Within r2SCAN, the (001) face of monoclinic Cs$_2$Rb$_2$Ge$_4$Ta$_2$O$_{15}$ (C2) is found to have an adsorption energy of H$_2$O calculated with this run's functional of -0.72 eV.
The (110) face of B3 beryllium telluride (slab: large) was studied in r2SCAN+rVV10, where its adsorption energy of H$_2$O calculated with this run's functional equals -1.35 eV.